Computed values

Au9Cd3PbSn2 [R3] was studied in revPBE, where its DOS near E_F (about ±0.4 eV) equals 0.313 states/eV per atom.